Calculated properties

tetragonal MoAu8 intermetallic in I4/mmm, tetragonal, using the MoIr8 cell parameters; DFT (PBEsol); DOS near E_F (about ±0.2 eV): 0.706 states/eV per atom; spin polarization near E_F: 6.52 %; largest atomic spin magnetic moment: 0.674 μB